Simulation summary

[HISS] low quartz (SiO2), mercury atom occupying a silicon lattice site (HgSi), total magnetic moment 0 μB for q = 0 and 1 μB for q = -1, metastable configuration at q = 0 (remark: a lower electronic state was found; such values missed their lab check): vertical transition energy for radiative electron capture, initial charge state 0 = 4.40 eV, Franck-Condon photoionization energy for electron release from charge -1 = 7.36 eV, vertical emission energy for radiative hole capture at charge state -1 = 1.62 eV, vertical absorption energy for exciting a valence band electron to the defect at charge 0 = 4.57 eV
[HISS] baddeleyite-type HfO2, carbon atom occupying an oxygen lattice site (CO), at the O site with 3 Hf neighbors (average distance 2.08 Å), spin moment 1 μB in the +1 charge state and 0 μB in the 0 charge state, with the 0 charge state in a metastable structure (remark: it has rearranged away from the named sites; one charge is never the lowest (negative U); such values missed their lab check): vertical transition energy for radiative electron capture, initial charge state +1 = 0.99 eV, Franck-Condon photoionization energy for electron release from charge 0 = 4.03 eV